DFT results

LDA gives LiIn7 (P-6m2) a near-Fermi-level density of states (DOS, window half-width ≈ 0.2 eV) of 0.417 states/eV per atom. PBE gives ScHfCo2 (#123) (P4/mmm ordering, 67% unlike pairs) a near-Fermi-level density of states (DOS, window half-width ≈ 0.4 eV) of 0.537 states/eV per atom, a spin polarization around the Fermi energy of 25.73 %, a maximum site-projected spin moment of 0.837 μ_B and a ΔE relative to the Fm-3m configuration of -3.500 meV per atom.